Computed values

compound & space group & system & theory & result \\
\hline
(110) zinc-blende scandium nitride surface & - & thickness t = 10.3 Å & DFT-HSE06 & ionization energy 4.18 eV \\
ZrTiN2 & R-3m & neutral Ti vacancy, 32-atom cell, from the pure elements & DFT-PBEsol & defect formation enthalpy ΔH$_{f}$ 3.98 eV \\